First-principles data

At the DFT (r2SCAN) level, monoclinic Cu₆PtNiCo₂ (Pm, monoclinic) shows a ν (Hill average) of 0.335, a longitudinal acoustic velocity (polycrystalline average) of 5.099 km/s, a polycrystalline transverse sound velocity of 2.538 km/s and a Θ_D (elastic) of 373.0 K.